Ca3AsCl3 (Pm-3m), S substituting for Cl, 1 in 12 | PBEsol | computed widest gap near the Fermi level: 1.801 eV | computed gap between filled and empty levels: 0.000 eV
InGaAlAs3 (P3m1) | PBEsol+D3(BJ) | computed widest gap near the Fermi level: 0.259 eV | computed gap between filled and empty levels: 0.259 eV
yttrium scandium indium nitride Y2Sc2InN5 (C2/m), C atom occupying a N lattice site (C(N)) (next to 2 In, 1 Sc and 3 Y), 1 out of 15 | PBE (remark: doubtful: the moment doesn't fit the electron count, so bands are partly filled on this k-mesh) | computed widest gap near the Fermi level: 0.515 eV | computed gap between filled and empty levels: 0.000 eV
hafnium diselenide (HfSe2), neutral vacancy on the Se sublattice (V(Se)) in a sheet, 36-atom supercell | PBEsol | computed widest gap near the Fermi level: 0.699 eV | computed gap between filled and empty levels: 0.000 eV
S7SeSn2Zr2 (P3m1) | PBE+D3(BJ) | computed widest gap near the Fermi level: 0.386 eV | computed gap between filled and empty levels: 0.386 eV
GST124 (GeSb2Te4) (R3m), neutral vacancy on the Sb sublattice (V(Sb)) (site 2 of 2), 28-atom supercell | LDA | computed widest gap near the Fermi level: 0.267 eV | computed gap between filled and empty levels: 0.000 eV
VFeSb (F-43m) | LDA | computed widest gap near the Fermi level: 0.293 eV | computed gap between filled and empty levels: 0.293 eV
BaCaF4 (R-3m) | HSE06@PBE | computed widest gap near the Fermi level: 8.371 eV | computed gap between filled and empty levels: 8.371 eV
sodium hydride (NaH) (I4/mmm), Ba atom occupying a Na lattice site (Ba(Na)), +1% biaxial strain in the (001) plane, 1/16 doping | HSE06 | computed widest gap near the Fermi level: 3.670 eV | computed gap between filled and empty levels: 0.000 eV
GeN4Si2 (Cc), Ce atom occupying a Si lattice site (Ce(Si)) (site 2 of 2), 1 out of 8 | PBEsol | computed widest gap near the Fermi level: 1.195 eV | computed gap between filled and empty levels: 1.195 eV
HfSnSe4 (P-3m1) | vdW-DF-C09 | computed widest gap near the Fermi level: 0.265 eV | computed gap between filled and empty levels: 0.265 eV
antiperovskite CTlY3 | PBEsol0 | computed widest gap near the Fermi level: 1.006 eV | computed gap between filled and empty levels: 1.006 eV